Simulation summary

r²SCAN+rVV10 run on Li3Ba3Ag2 in Cmcm finished: G-modulus = 7 GPa, Young's modulus = 19 GPa
r2SCAN run on monoclinic Y6Te2S in P21/c, monoclinic finished: G-modulus = 31 GPa, Young's modulus = 79 GPa
r2SCAN run on tetragonal Y4In2N in I4/mmm, tetragonal finished: G-modulus = 33 GPa, Young's modulus = 86 GPa
r2SCAN run on tetragonal KSmMo2O8 in I-4, tetragonal finished: G-modulus = 38 GPa, Young's modulus = 99 GPa